Computed values

* CSe2 (No. 60): r2SCAN+rVV10 (remark: doubtful: it includes the strain energy of another functional's geometry) relative total energy (P42/mnm phase taken as zero) -12.36 meV atom⁻¹
* CO2 (No. 136), started as P41212: HSE06+D3 relative total energy (P42/mnm phase taken as zero) -0.01 meV atom⁻¹